Calculated properties

We ran r2SCAN on the (210) surface of Hf6Pd16Si7 (space group Fm-3m) and found that its surface energy σ is 1.90 J/m^2.

We ran r2SCAN on tetragonal BaNi8Al10(001) (space group P4/mmm) (no spin) and found that its surface energy σ is 0.63 J/m^2.

When cubic Tb2CdTe4(100) (space group Fd-3m) is calculated with r2SCAN+rVV10 (remark: may be polar), the surface energy σ is 0.59 J/m^2.

When the (105) surface of NbAs (space group I41md) is calculated with r2SCAN+rVV10, the surface energy σ is 2.27 J/m^2.